DFT results

Crystal  System  Theory  Remark  Passivation reaction energy (negative if exothermic) exchanging atoms with grey As and Si (Fermi level at mid-gap of Si) [eV]
Si dangling bond (backed by two O and one Si) with As in place of the Si near the interface of SiO2 on Si(001) (model 2)  0.9 Å into the amorphous SiO2 from interface 1  HSE06  one site in one model; the defect moves or rebonds away from this site; not checked against measurements  2.40